According to DFT (r2SCAN), Ca2ZrSnO6 in R3 has a G-modulus of 81.3 GPa, an elastic modulus of 209 GPa, a Poisson's ratio ν of 0.28, a calculated density of 4.95 g/cm3, a hydrostatic bulk modulus of 156 GPa and a universal anisotropy of 0.15.
At the r²SCAN+rVV10 level, CdInAsS in R3m shows a G-modulus of 22.8 GPa, an elastic modulus of 60.7 GPa, a Poisson's ratio ν of 0.33, a calculated density of 5.20 g/cm3, a hydrostatic bulk modulus of 60.7 GPa and a universal anisotropy of 0.98.